{"compound": "Si diffusion along the Σ7(321)[-111] STGB in fcc Rh", "method": "RPBE", "remark": "the same calculation in r2SCAN missed its lab check", "Em(Si_Rh–V_Rh) along [-111] [eV]": 1.21, "Em(Si_Rh–V_Rh) along [1-45] [eV]": 1.35, "migration activation energy Em of interstitial(cy) Si parallel to [1-45] [eV]": 2.21}